Crystal & Space group & Case & Theory & Remark & Result \\
\hline
HfO$_{2}$ (hafnium oxide) & Pca2$_{1}$ & Sr–H defect pair ($\mathrm{Sr_{Hf}}$–$\mathrm{H_{i}}$) & HSE & the host may rearrange around Sr_Hf–H_i(+1) & transition level above valence band (+1/-1) 1.05 eV; transition level below conduction band (+1/-1) 5.04 eV \\
α-triphosphorus pentanitride & C2/c & vacant N site (VN), at (0.13, 0.36, 0.19), Wyckoff 8f & HSE & further charges may be stable & transition level above valence band (+1/0) 1.74 eV; transition level below conduction band (+1/0) 3.32 eV; transition level above valence band (0/-1) 2.40 eV; transition level below conduction band (0/-1) 2.65 eV; transition level above valence band (-1/-2) 4.37 eV; transition level below conduction band (-1/-2) 0.69 eV \\
BaGe$_{4}$O$_{9}$ (barium tetragermanate) & P321 & interstitial O ($\mathrm{O_{i}}$) & DD-RSH-CAM & - & transition level above valence band (+2/+1) 3.19 eV; transition level below conduction band (+2/+1) 4.09 eV; transition level above valence band (+1/0) 3.24 eV; transition level below conduction band (+1/0) 4.04 eV; transition level above valence band (0/-2) 4.82 eV; transition level below conduction band (0/-2) 2.46 eV \\
ordered Mg$_{0.25}$Hg$_{0.5}$Cd$_{0.25}$Te & I$\bar{4}$2m & La at the Hg position (LaHg) & HSE & - & transition level above valence band (+1/0) 1.11 eV; transition level below conduction band (+1/0) 0.00 eV \\
K2MgH4 & I4/mmm & Na on K's site & HSE & - & transition level above valence band (+2/0) 1.20 eV; transition level below conduction band (+2/0) 3.32 eV; transition level above valence band (0/-1) 4.47 eV; transition level below conduction band (0/-1) 0.04 eV \\
Cu6As4S9 & P1 & interstitial As & HSE & - & transition level above valence band (0/-1) 0.04 eV; transition level below conduction band (0/-1) 1.07 eV \\
ZrSiO$_{4}$ (zirconium silicate) & I4$_{1}$/amd & Al–vacancy defect pair (AlSi–VO) & HSE & - & transition level above valence band (-1/-2) 6.26 eV; transition level below conduction band (-1/-2) 0.19 eV \\
Hf2TeS6 & C2/m & F on S's site, site 4i at 0.49 0 0.74 & r²SCAN+rVV10 with HSE06 band edges & further charges may be stable & transition level above valence band (+1/-1) 1.11 eV; transition level below conduction band (+1/-1) 0.64 eV \\
ZrSi$_{2}$O$_{6}$ & C2/c & Co at the Zr position (CoZr) & HSE & further charges may be stable & transition level above valence band (0/-1) 1.34 eV; transition level below conduction band (0/-1) 5.45 eV; transition level above valence band (-1/-2) 3.44 eV; transition level below conduction band (-1/-2) 3.34 eV \\
Na3Cd2AsO6 & C2/m & As vacancy & DD-RSH-CAM & further charges may be stable & transition level above valence band (+1/0) 2.14 eV; transition level below conduction band (+1/0) 2.44 eV; transition level above valence band (0/-1) 2.80 eV; transition level below conduction band (0/-1) 1.77 eV; transition level above valence band (-1/-2) 3.40 eV; transition level below conduction band (-1/-2) 1.17 eV \\
YF$_{3}$ (yttrium fluoride) & P6$_{3}$/m & Mg at the Y position (MgY) & r²SCAN with HSE06 band edges & - & transition level above valence band (0/-1) 2.91 eV; transition level below conduction band (0/-1) 7.52 eV \\
Rb$_{4}$Th$_{2}$P$_{6}$Se$_{18}$ & P$\bar{1}$ & interstitial H atom ($\mathrm{H_{i}}$) & HSE & - & transition level above valence band (+1/-1) 1.39 eV; transition level below conduction band (+1/-1) 0.94 eV \\
MgCdSe2 & P-4m2 & interstitial H & DD-RSH-CAM & - & transition level above valence band (+1/-1) 2.32 eV; transition level below conduction band (+1/-1) 0.88 eV \\
ordered Mg$_{0.25}$Cd$_{0.75}$Se & P$\bar{4}$3m & Li at the Cd position (LiCd) & r²SCAN+rVV10 with HSE06 band edges & further charges may be stable & transition level above valence band (0/-1) 0.36 eV; transition level below conduction band (0/-1) 1.68 eV \\
α-GeTe & R3m & interstitial Ru & r²SCAN+rVV10 with HSE06 band edges & - & transition level above valence band (+1/0) 0.00 eV; transition level below conduction band (+1/0) 0.72 eV; transition level above valence band (0/-1) 0.37 eV; transition level below conduction band (0/-1) 0.36 eV; transition level above valence band (-1/-2) 0.43 eV; transition level below conduction band (-1/-2) 0.29 eV \\
wurtz-stannite copper zinc silicon sulfide & - & Al at the Si position (AlSi) & r²SCAN with HSE06 band edges & - & transition level above valence band (0/-1) 0.16 eV; transition level below conduction band (0/-1) 2.51 eV \\